- amorphous WO3 with 4.1 OH per nm² (a model of tungsten's native oxide) versus amorphous SiO2 with 4.1 OH per nm², initial uptake of (2,4-dimethylpentadienyl)(ethylcyclopentadienyl)ruthenium with no inhibitor, precursor at 10 Pa: transition-state theory on rev-vdW-DF2//r2SCAN+rVV10 (no better than guessing on published processes) (remark: this method missed its lab check on sticking probabilities; first steps on ideal surfaces, not a film's selectivity; one patch of a glass that a learned potential made; the slab has a lower form; this approach missed its lab check on selectivity; uptake on SiO2 is rough) log₁₀ of the uptake selectivity ratio, oxidized W over SiO2, at 250 °C 6.7, log₁₀ of the uptake selectivity ratio, oxidized W over SiO2, at 350 °C 5.2